Formula  System  Method  Remark  Arithmetic mean of the O-Si ICOHP over added O atoms bonded to 2 Si [eV]  ICOBI bond index of the O–Si bonds, averaged over added O with Si coordination number 2
initially bare NiSi(010), in the setting Pnma, whose b is the shortest axis, after adsorbing 28.3 O per nm²  1.13 nm² cell  r²SCAN+rVV10  a rebuilt layer, which a real surface needn't reach; from a provisional projection; r2SCAN+rVV10's magnetism here may be an artefact; the starting surface has a lower form  -8.91  0.76